{"compound": "orthorhombic InGeBi", "space_group": "Pnma, orthorhombic", "method": "r2SCAN+rVV10", "formation enthalpy [eV/atom]": 0.24}
{"compound": "rhombohedral Sb2TeS2", "space_group": "R3m, rhombohedral", "method": "HSE06+D3", "theoretical smallest direct gap [eV]": 0.87, "mass density [g cm⁻³]": 5.76, "ΔE vs. competing phases [meV atom⁻¹]": 49}
{"compound": "Y7In3N2", "space_group": "Cmmm", "method": "r²SCAN", "mean atomic volume [Å^3/atom]": 23.2}
{"compound": "cubic Sc4RhAl3", "space_group": "Im-3m, cubic", "method": "r²SCAN", "mean atomic volume [Å^3/atom]": 18.5}
{"compound": "hexagonal NaCd2", "space_group": "P6/mmm, hexagonal", "system": "(11-22) slab", "method": "r2SCAN+rVV10", "E_vac − EF [eV]": 3.26}
{"compound": "orthorhombic Sr2BiVO6", "space_group": "Cmc2_1, orthorhombic", "method": "r2SCAN with the gap of HSE06, with independent particles", "imaginary part of the film's refractive index at 248 nm": 0.17, "real part of the film's complex refractive index at 248 nm": 2.59}
{"compound": "tetragonal CsCuCdS2", "space_group": "I-4m2, tetragonal", "system": "(116) slab", "method": "r²SCAN", "E_surf [J m-2]": 0.22}
{"compound": "monoclinic Ag2HgGeSeS3", "space_group": "Cm, monoclinic", "method": "r2SCAN+rVV10", "magnetic moment per atom [μB per atom]": 0.00}
{"compound": "tetragonal Zn4BeS5", "space_group": "I-4m2, tetragonal", "method": "r2SCAN+rVV10", "magnetic moment per atom [μB per atom]": 0.00}
{"compound": "monoclinic LaCu2In2", "space_group": "C2/m, monoclinic", "system": "gap: HSE06, wavelength: 193, period: 100, width: 30, height: 150", "method": "PBEsol, with independent particles", "real part of the film's complex refractive index at 193 nm": 0.92, "imaginary part of the film's refractive index at 193 nm": 1.99}
{"compound": "cubic ZrOSe", "space_group": "P2_13, cubic", "method": "HSE06", "theoretical band gap Eg [eV]": 2.95}
{"compound": "rhombohedral TlZnGaO4", "space_group": "R3m, rhombohedral", "method": "r²SCAN", "mean atomic volume [Å^3/atom]": 12.2}
{"compound": "orthorhombic NaPd2AuSi2", "space_group": "Imma, orthorhombic", "method": "r²SCAN", "magnetic moment per atom [μB per atom]": 0.00}
{"compound": "hexagonal Mg3SiO5", "space_group": "P6_3mc, hexagonal", "method": "r²SCAN", "mean atomic volume [Å^3/atom]": 10.7}
{"compound": "Sr2Pd3Sn5", "space_group": "Ibam", "method": "r²SCAN", "mass density [g cm⁻³]": 7.47, "ΔE vs. competing phases [meV atom⁻¹]": -10, "cohesive energy [eV/atom]": 3.88, "density of states at the Fermi level [per eV per atom]": 0.35}
{"compound": "rhombohedral SrThN2", "space_group": "R-3m, rhombohedral", "method": "r²SCAN", "shear modulus G [GPa]": 72, "E [GPa]": 181}